Compound & System & Functional & Segregation energy relative to bulk silicon [eV] \\
\hline
GaP/Si(001) heterojunction with Zn replacing an interfacial Si atom & 0.84×10¹⁴ per cm² & r²SCAN & -1.34 \\